Computed values

crystal & method & minimum distance from Rh to its nearest neighbors [angstrom] & largest Rh–ligand distance in the first coordination shell [angstrom] \\
\hline
alpha-RhBi$_{2}$ & r2SCAN & 2.694 & 2.792 \\